Relaxed structures from a DFT study of the reaction Si-H* + V(NMe2)4 → Si-V(NMe2)3* + HNMe2 (ligand exchange on a hydrogen-ended surface) on Si(100)-(2×1), with one H on each dimer atom

They can include metastable forms and reference structures, such as a clean host or a free molecule. Learned potentials proposed many of the starting structures, and made any amorphous part.

A slab (C6H41N3Si56V, net moment 1 μB), relaxed in r2SCAN+rVV10 with the first 32 atoms held:
107
Lattice="10.8715 0 0 0 10.8715 0 0 0 30" pbc="T T F"
H 0.806 0.806 6.005
H 6.239 0.804 6
H 1.912 1.912 6.005
H 7.35 1.914 6
H 3.524 3.524 6.005
H 8.957 3.522 6
H 4.63 4.63 6.005
H 10.068 4.632 6
H 0.804 6.239 6
H 6.242 6.242 6.005
H 7.348 7.348 6.005
H 1.914 7.35 6
H 3.522 8.957 6
H 8.959 8.959 6.005
H 4.632 10.068 6
H 10.066 10.066 6.005
Si 0 0 6.928
Si 5.436 0 6.928
Si 2.718 2.718 6.928
Si 8.154 2.718 6.928
Si 0 5.436 6.928
Si 5.436 5.436 6.928
Si 2.718 8.154 6.928
Si 8.154 8.154 6.928
Si 4.077 1.359 8.287
Si 9.513 1.359 8.287
Si 1.359 4.077 8.287
Si 6.795 4.077 8.287
Si 4.077 6.795 8.287
Si 9.513 6.795 8.287
Si 1.359 9.513 8.287
Si 6.795 9.513 8.287
Si 8.129 0.025 9.644
Si 5.461 2.693 9.645
Si 10.848 2.74 9.641
Si 8.176 5.41 9.645
Si 2.696 5.458 9.642
Si 0.02 8.133 9.643
Si 5.413 8.178 9.641
Si 2.744 10.849 9.645
Si 1.357 1.359 10.915
Si 4.078 4.076 10.917
Si 6.795 6.797 10.915
Si 9.509 9.516 10.918
Si 6.795 1.358 11.092
Si 9.506 4.064 11.085
Si 1.359 6.795 11.077
Si 4.089 9.52 11.085
Si 10.863 0.01 12.232
Si 2.716 2.716 12.23
Si 5.437 5.438 12.23
Si 8.145 8.162 12.232
Si 8.157 2.702 12.504
Si 10.865 5.431 12.467
Si 2.722 8.16 12.467
Si 5.451 10.868 12.505
Si 3.999 1.437 13.73
Si 1.421 4 13.712
Si 6.716 4.154 13.729
Si 4.153 6.732 13.712
Si 9.437 6.869 13.699
Si 1.284 9.59 13.698
Si 9.571 1.243 13.758
Si 6.909 9.452 13.757
Si 2.196 0.507 14.928
Si 0.5 2.208 14.934
Si 4.895 3.26 14.929
Si 3.198 4.955 14.919
Si 7.647 5.957 14.927
Si 5.945 7.653 14.934
Si 10.368 8.658 14.901
Si 8.666 10.356 15.073
H 10.834 8.2 16.245
H 2.542 0.131 16.334
H 5.839 0.492 16.277
H 7.688 2.307 16.268
H 0.179 2.577 16.347
H 5.232 2.925 16.343
H 2.827 5.324 16.319
H 8.021 5.611 16.332
H 5.578 7.976 16.347
H 8.929 3.41 16.85
H 4.745 10.111 16.853
C 5.429 0.033 17.184
C 8.141 2.719 17.177
V 8.229 10.799 17.543
H 4.836 0.792 17.712
H 7.374 3.305 17.704
N 8.684 1.663 18.001
N 6.488 10.367 18.008
H 9.692 7.567 18.086
H 0.559 9.269 18.155
H 8 8.037 18.315
H 0.115 0.09 18.423
N 9.368 9.628 18.371
C 9.023 8.244 18.633
C 10.746 9.934 18.697
H 10.055 2.824 19.089
H 5.338 8.984 19.095
C 9.201 2.153 19.257
C 6.003 9.843 19.263
H 9.114 8.012 19.703
H 8.442 2.722 19.812
H 0.061 9.8 19.772
H 5.43 10.598 19.821
H 9.534 1.326 19.885
H 6.833 9.513 19.889
